AgCu₂TaTe₂S₂ (space group P2), Hᵢ | the study of a defect (r2SCAN, against HSE06's band edges) | defect's formation energy in mid-gap, under the growth that favours it: 2.07 eV